Computed values

We ran r2SCAN meta-GGA on intermetallic LaScAu₄In₂ (R3̄m) and found that its reflectance (450 nm) is 48 %, its reflectance (550 nm) is 60 %, its reflectance (633 nm) is 68 % and its reflectance (650 nm) is 69 %.

When intermetallic PdGaAl (I4mm) is calculated with r2SCAN meta-GGA, the reflectance (450 nm) is 56 %, the reflectance (550 nm) is 55 %, the reflectance (633 nm) is 57 % and the reflectance (650 nm) is 58 %.

When Hf₄CN₂ (C2/m) is calculated with r2SCAN meta-GGA, the reflectance (450 nm) is 37 %, the reflectance (550 nm) is 46 %, the reflectance (633 nm) is 47 % and the reflectance (650 nm) is 48 %.

When intermetallic BaSrNiGa (R3m) is calculated with r²SCAN+rVV10, the reflectance (450 nm) is 51 %, the reflectance (550 nm) is 56 %, the reflectance (633 nm) is 61 % and the reflectance (650 nm) is 61 %.